{"compound": "HfSiO4", "space_group": "I41/amd", "system": "vanadium (V, which isn't a vacancy) on Hf's site, charge +1, atom: Hf with 8 O at 2.11 to 2.37 Å, 3.6 Å from the defect", "method": "DFT-r2SCAN", "Bader charge of Hf (ground state) [e]": 2.74, "change in the Bader charge of Hf (from the perfect crystal) [e]": 0.00}